First-principles data

PBE0-D3(BJ)/SMD//B3LYP-D4 predicts that the aqueous reaction Si(OH)3(SiH2CH3) + HF → SiH3(CH3) + SiF(OH)3 (undissociated molecules at 1 mol/L in pure water, no explicit solvent) (remark: checked against only a few measurements; the continuum hydrates HF too weakly) has a free energy of reaction ΔG_r (T = 25 °C) of -146.3 kJ/mol.
ωB97M-V/C-PCM//B3LYP-D4 predicts that the formation of Sc(OH)2(NH2)(H2O) and ScF(OH)2(H2O) from H2O and Sc(OH)2(NHScF(OH)(H2O))(H2O) in aqueous solution (1 mol dm⁻³ in pure water, undissociated forms, no explicit solvent) (remark: checked against only a few measurements) has a free energy of reaction ΔG_r (T = 25 °C) of -46.1 kJ/mol.
DLPNO-CCSD(T)/CBS//B3LYP-D4 plus ωB97M-V/SMD solvation predicts that the aq. reaction producing HfF3Cl + Hf(OH)4 from HCl + Hf(OH)3(OHfF3) (1 mol dm⁻³ in pure water, undissociated forms, no explicit solvent) (remark: checked against only a few measurements) has a free energy of reaction ΔG_r (T = 25 °C) of 2.7 kJ/mol.
ωB97M-V/C-PCM//B3LYP-D4 predicts that the aqueous reaction H2O2 + Ti(OH)3(OTiF2(OH)) → TiF2(OH)(OOH) + Ti(OH)4 (undissociated molecules at 1 mol/L in pure water, no explicit solvent) (remark: checked against only a few measurements) has a free energy of reaction ΔG_r (T = 25 °C) of 6.5 kJ/mol.
r2SCAN-D4/SMD//B3LYP-D4 predicts that the aqueous reaction H15FSi10 (SMILES F[SiH]1[SiH]2[SiH2][SiH]3[SiH2][SiH]([SiH2]2)[SiH2][SiH]1[SiH2]3) + NH2OH → H18FNOSi10 (SMILES NO[SiH](F)[SiH]1[SiH2][SiH]2[SiH2][SiH2][SiH2][SiH]([SiH2]2)[SiH2]1) (1 mol dm⁻³ in pure water, undissociated forms, no explicit solvent) (remark: checked against only a few measurements) has a free energy of reaction ΔG_r (T = 25 °C) of -48.2 kJ/mol.
LC-ωPBE-D3(BJ)/SMD//B3LYP-D4 gives the aqueous reaction S(O)2(OH)(OOH) + Ge(OH)3(SiH3) → H2SO4 + Ge(OH)3(OSiH3) (undissociated molecules at 1 mol/L in pure water, no explicit solvent) (remark: checked against only a few measurements) a free energy of reaction ΔG_r (T = 25 °C) of -467.0 kJ/mol.
ωB97M-V/C-PCM//B3LYP-D4 predicts that the aqueous reaction H2O + Mo(O)2(OH)(NHMo(O)2(OH)) → Mo(O)2(OH)(NH2) + Mo(O)2(OH)2 (undissociated molecules at 1 mol/L in pure water, no explicit solvent) (remark: checked against only a few measurements) has a free energy of reaction ΔG_r (T = 25 °C) of -64.5 kJ/mol.
r2SCAN-D4/SMD//B3LYP-D4 predicts that the aq. reaction producing SiF(CH3)3 + H2 from SiH(CH3)3 + HF (1 mol dm⁻³ in pure water, undissociated forms, no explicit solvent) (remark: checked against only a few measurements; the continuum hydrates HF too weakly) has a free energy of reaction ΔG_r (T = 25 °C) of -128.9 kJ/mol.